Simulation summary

At the DFT (r2SCAN) level, Rb₂RuTa₃O₁₂ (R3̄m) shows a spontaneous magnetization of 0.042 T.
According to r2SCAN+rVV10, C₉H₃Co₂FO₆ (C2/c) has a bulk modulus of 51 GPa.
According to r2SCAN with spin–orbit coupling, Mg2VNi3Sb3 (Cc) has a hole-band spin splitting of 0.00 meV, a k-linear spin-splitting coefficient of the valence band of 0.09 eV Å and a magnitude of the conduction-band spin splitting of 0.00 meV.
According to DFT (r2SCAN), SrNiCuSi (P6̄m2) has a V_zz(Ni) of 4.76 ×10²¹ V/m², an EFG asymmetry parameter η at the Ni site of 0.00, a Ni NQCC (absolute value) of 18.7 MHz, a highest Ni NQR frequency of 9.33 MHz, a V_zz(Cu) of 7.66 ×10²¹ V/m² and an EFG asymmetry parameter η at the Cu site of 0.00.
At the DFT (r2SCAN) level, Ti4NbB6 (Cmmm) shows a d_NN(B–B) of 1.79 angstrom, a closest Ti–B contact distance of 2.33 angstrom and a closest Nb–B contact distance of 2.42 angstrom.
At the DFT (r2SCAN) level, Zr₂Ti₅Co₂Zn (P4/mbm) shows a volume of 16.6 Å³ per atom.
According to r2SCAN+rVV10, CH₁₄CoN₁₁O₇ (I4₁md) has an average volume of cobalt atoms by Bader partitioning of 7.6 Å^3, an average volume of carbon atoms by Bader partitioning of 6.0 Å^3, an average volume of oxygen atoms by Bader partitioning of 15.3 Å^3, an average volume of nitrogen atoms by Bader partitioning of 11.4 Å^3 and an average volume of hydrogen atoms by Bader partitioning of 2.8 Å^3.
At the DFT (r2SCAN) level, CuAl₂S₄ (P4̄2m) shows a magnetic moment per atom of 0.14 Bohr magnetons per atom.
According to r2SCAN shifted to the HSE06 gap, Y₂GeMoO₈ (I4̄) has an ordinary refractive index at 589 nm of 2.17 and a refractive index n in the crystallographic c direction at λ = 589 nm of 2.06.
According to DFT (r2SCAN), YPt4Zn2Al (R-3m) has a V_zz(Y) of -3.59 ×10²¹ V/m², an EFG asymmetry parameter η at the Y site of 0.00, a V_zz(Zn) of 5.61 ×10²¹ V/m², an EFG asymmetry parameter η at the Zn site of 0.00, a Zn NQCC (absolute value) of 16.6 MHz and a highest Zn NQR frequency of 4.97 MHz.
According to DFT (r2SCAN), C5H6ClN3 (P21/c) has a non-SOC r2SCAN band gap of 3.44 eV.
At the r2SCAN+rVV10 level, TbHI₂ (R3m) shows an energy separation ΔE to the next valence band of 0.38 eV.